DFT results

RPBE//r2SCAN+rVV10 gives the reaction O-Co(C5H5)* + HCOOH → O-Co(O2CH)* + CpH (co-reactant's ligand exchange; following O-H* + CoCp2 → O-Co(C5H5)* + CpH; the grafted Co is bonded to one O and one OH of the surface) on α-cristobalite SiO2(101) surface with a single-silanol density of 4.9 nm⁻² (surface cell area 1.63 nm²) (remark: not checked against measurements; its electronic state is in doubt; the reference surface isn't in its lowest form) an adsorption energy before reaction (negative if bound) of -0.46 eV, a reaction energy ΔE, separated reactants → separated products of 0.04 eV, a reaction energy ΔE, separated reactants → separated products, at the most favorable site found of -0.02 eV and a reaction energy excluding product desorption (separated reactants to adsorbed products) of 0.19 eV.